Simulation summary

| Crystal | Symmetry | Theory | Result |
|---|---|---|---|
| Fe2Co3MnNi2 | Pmmm | PET-OMat-S (machine-learned potential) | bulk modulus 125 GPa |
| CaAl2HfO6 | R32 | r²SCAN | density 6.274 g/cm³; mean distance to the nearest neighbour 1.929 Å; lattice constant a 5.195 Å; lattice constant c 12.52 Å; mean distance from the Hf site to its 3 nearest neighbours 2.032 Å |